Task: estimate the ωB97X-D3(BJ) result for gaseous MoCpH(CO)2⁻ (doublet, anion of: dicarbonyl(cyclopentadienyl)hydridomolybdenum).
Answer: min ∠C-Mo-H 90 deg, largest angle subtended at Mo by C and H 95 deg and ∠Cp–Mo–H 120 deg